DFT results

| Formula | Space group | Case | Theory | Remark | Result | experiment |
|---|---|---|---|---|---|---|
| VS3 | P21/m | - | r²SCAN+rVV10 | - | exfoliation energy without relaxing the layer 24.8 meV/Å²; layer spacing in the crystal 8.82 Å; shortest contact between layers 3.33 Å | - |
| Hg2SnSiP4(110) | I-4 | HgSiP2-terminated, with P beneath, from the bulk band edges | DFT (r2SCAN) | - | ionization energy 5.40 eV | - |
| GaP1−xAsx (x = 0.364) | F-43m | random alloy | hybrid DFT (HSE06) | - | calculated band gap with spin-orbit coupling 2.07 eV; calculated least direct gap 2.23 eV; calculated gap bowing 0.20 eV | - |
| Sr6ScAl(BO3)6 | R-3 | Si on B's site, in the growth that favours it most | r²SCAN with HSE06 band edges | further charges may be stable | formation energy with Fermi level at valence band top (charge +1) -2.70 eV | - |
| sulvanite Cu3VS4 | - | P on the S site, growth conditions giving the lowest defect formation energy | r²SCAN with HSE06 band edges | - | formation energy with Fermi level in mid gap 0.99 eV | - |
| zeta-Fe2N-type tungsten semicarbide(001) | - | C-terminated, with W beneath | DFT (r2SCAN) | - | work function 5.77 eV | W2C (phase not stated): work function 4.58 eV (Richardson constant 190 A/cm2K2) |
| Re2N(10-11) | P63/mmc | Re-terminated, with N beneath | DFT (r2SCAN) | - | work function 5.17 eV | - |
| SrWON2 | P1 | Ce on the Sr site, 1a (0.74, 0.77, 0.75) | hybrid DFT (HSE06) | further charges may be stable | transition level above valence band (+2/+1) 0.42 eV; transition level below conduction band (+2/+1) 0.99 eV | - |
| Bi4Te2.25Se0.75 | R-3m | random alloy | r²SCAN+rVV10 | - | mixing energy 6.1 meV/atom; interaction parameter 0.076 eV per shared site; density 8.27 g/cm³; volume above Vegard's law 0.9 % | - |
| YZnPO | R-3m | O on the P site, growth conditions giving the lowest defect formation energy | r²SCAN with HSE06 band edges | further charges may be stable | formation energy with Fermi level in mid gap 1.16 eV | - |
| AgMg2InSe4 | Cm | vacant Mg site, 2a (0.23, 0, 0.58) | hybrid DFT (HSE06) | - | transition level above valence band (0/-1) 0.54 eV; transition level below conduction band (0/-1) 0.62 eV; transition level above valence band (-1/-2) 0.79 eV; transition level below conduction band (-1/-2) 0.37 eV | - |
| manganese(II) chromate(110) | Cmcm | O-terminated, with Cr and 2 O beneath | r²SCAN+U | - | outer atoms move out from slab middle (O) -0.14 Å | - |
| Ru2Ge3 | Pbcn | Al on Ge's site, site 8d at 0.17 0.07 0.59 | hybrid DFT (HSE06) | - | transition level above valence band (0/-1) 0.00 eV; transition level below conduction band (0/-1) 0.87 eV | - |
| NaY(PO4)F | C2/m | vacant F site, growth conditions giving the lowest defect formation energy | r²SCAN with HSE06 band edges | further charges may be stable | formation energy with Fermi level in mid gap 0.23 eV | - |
| Mg6GeO8 | Fm-3m | (100) surface, ending in Mg2GeO4 over O, from the bulk band edges | DFT (r2SCAN) | - | ionization energy 6.36 eV | - |
| hexagonal Mn5Si3(10-11) | P63/mcm | terminated by a half-occupied layer of Mn, with MnSi, MnSi, MnSi, 2 Mn and MnSi beneath | DFT (r2SCAN) | - | tensile surface stress averaged over directions 1.1 N/m | - |
| cubic yttrium(III) oxide | Ia-3 | pair made of Ca on the Y site and Ge on the Y site | hybrid DFT (HSE06) | - | binding energy (positive if they attract) (Ca_Y(0) + Ge_Y(+1) → Ca_Y–Ge_Y(+1)) 0.78 eV; binding energy (positive if they attract) (Ca_Y(-1) + Ge_Y(+1) → Ca_Y–Ge_Y(0)) 0.42 eV; binding energy (positive if they attract) (Ca_Y(-1) + Ge_Y(-1) → Ca_Y–Ge_Y(-2)) -0.18 eV | - |
| Ag6Mo10O33 | P-1 | - | DFT (r2SCAN) | - | nearest neighbours (Mo–O) 1.70 Å; nearest neighbours (Ag–O) 2.27 Å | - |
| cubic inverse perovskite Ca3GeO | - | Tm on the Ca site | r²SCAN with HSE06 band edges | 4f levels left out | transition level above valence band (+1/0) 0.48 eV; transition level below conduction band (+1/0) 0.00 eV | - |
| CuSnF6(032) | P-1 | terminated by 3 F, with CuSn beneath | DFT (r2SCAN) | - | filled surface states above valence top 0.13 eV; empty surface states below conduction bottom 0.32 eV; tensile surface stress averaged over directions 0.0 N/m | - |
| Mg2AsN3 | Cmc21 | vacant N site, 8b site (0.15, 0.19, 0.41) | r²SCAN with HSE06 band edges | further charges may be stable | transition level above valence band (+2/+1) 0.12 eV; transition level below conduction band (+2/+1) 3.98 eV | - |
| hcp erbium metal | - | dilute Sc solute | DFT (r2SCAN) | it replaces Er; 4f moments left out | heat of solution from its element 0.09 eV; heat of solution at saturation 0.09 eV; change of volume -6.4 Å³ per solute atom; solute moment 0.6 μB | - |
| RuMo2Se4 | P-1 | H interstitial | r²SCAN with HSE06 band edges | - | transition level above valence band (+1/0) 0.82 eV; transition level below conduction band (+1/0) 0.10 eV | - |
| Li2Mg2P3O9N | P213 | S on the O site, 12b site (0.01, 0.89, 0.21) | r²SCAN with HSE06 band edges | further charges may be stable | emission width at 300 K (electron capture at charge +1) 0.75 eV | - |
| NaLuPd6O8 | Pm-3 | - | DFT (r2SCAN) | - | volume 11.8 Å³/atom | - |
| Ba5Sb4 | Cmce | N on the Sb site, Wyckoff position 8f (0, 0.11, 0.61), at the chemical potential limit most favorable to the defect | r²SCAN+rVV10 with HSE06 band edges | further charges may be stable | formation energy with Fermi level at valence band top (charge 0) 2.40 eV | - |
| NdZnSn | P63/mmc | (10-14) surface, ending in Zn over Sn | DFT (r2SCAN) | - | work function 3.76 eV | - |
| BaAgSeF | P4/nmm | Se on F's site, in the growth that favours it most | r²SCAN with HSE06 band edges | further charges may be stable | formation energy with Fermi level in mid gap 2.20 eV | - |
| CoSc7I12(11-20) | R-3 | I-terminated, with I, I and Sc beneath, from the bulk band edges | hybrid DFT (HSE06) | - | electron affinity 3.89 eV | - |
| wurtzite aluminium nitride | - | pair made of S on the N site and a vacant N site | hybrid DFT (HSE06) | S_N–v_N(+4) may not be converged | net spin moment (charge +4) 0 μB | - |
| SrTiO3 | P21/m | (11-1) surface, ending in O over 2 O | DFT (r2SCAN) | - | surface energy 0.64 J/m2 | - |
| Ca2AlMoO6(10-1) | P21/c | terminated by 2 O, with O beneath | r²SCAN+U | - | moment within spheres of topmost atoms (Mo) 0.44 μB | - |